According to r2SCAN, Ru4GeSi3 [#146] (remark: doubtful: the gap is so narrow that the bands may be inverted) has a hole conductivity effective mass (directional harmonic mean) of 1.301 m_0. At the LAK level, beta-SnSe [Cmcm] (+1.5% biaxial strain in the (010) plane, other dimensions held) shows a hole conductivity effective mass (directional harmonic mean) of 0.135 m_0. Experimentally, unstrained SnSe (orthorhombic, Pnma) has a hole mass of 0.15 m_e (density-of-states). At the PBEsol level, ScInN2 [#166] shows a hole conductivity effective mass (directional harmonic mean) of 0.403 m_0, a G_VRH of 109.9 GPa, a Young's modulus (Voigt–Reuss–Hill average) of 277.7 GPa, a stiffness matrix element C11 of 383.9 GPa and a stiffness matrix element C12 of 114.3 GPa. At the LAK level, In2Al2P3As [R3m] shows a hole conductivity effective mass (directional harmonic mean) of 0.290 m_0. According to PBE, Mg2C2O3Se3 [#5] (remark: doubtful) has a hole conductivity effective mass (directional harmonic mean) of 1.121 m_0. According to GFN1-xTB (tight binding), a 2D sheet of W3S4Se2 has a hole conductivity effective mass (directional harmonic mean) of 0.735 m_0. At the r²SCAN+D3(BJ) level, Al6P2As3Sb [#8] (lattice parameters set to Ga6P2As3Sb values) (remark: doubtful) shows a hole conductivity effective mass (directional harmonic mean) of 0.311 m_0. At the LAK level, Na2TaNbO6 [Pmm2] (at 6 GPa) (remark: doubtful) shows a hole conductivity effective mass (directional harmonic mean) of 1.627 m_0. According to PBE, BiAsO4 [I41/a] (-2% biaxial strain in the (001) plane) has a hole conductivity effective mass (directional harmonic mean) of 0.988 m_0, a strain-induced change in total energy of 7.945 meV per atom and an average in-plane normal stress (+ tensile, − compressive) of -4.763 GPa. At the PBE level, GeSi5N8 [Pm] (+0.75% biaxial strain in the (001) plane) shows a hole conductivity effective mass (directional harmonic mean) of 1.074 m_0, a strain-induced change in total energy of 1.616 meV per atom and an average in-plane normal stress (+ tensile, − compressive) of 3.159 GPa. At the PBEsol level, LaYAl2O6 [#155] (+2.4% strain applied along the [0001] axis) shows a hole conductivity effective mass (directional harmonic mean) of 1.649 m_0, a strain-induced change in total energy of 6.056 meV per atom and a uniaxial stress (tension positive) of 7.792 GPa. According to PBEsol, Sr3ZrSn2O9 [#65] (biaxially strained by +1% in the (010) plane) (remark: doubtful) has a hole conductivity effective mass (directional harmonic mean) of 1.127 m_0.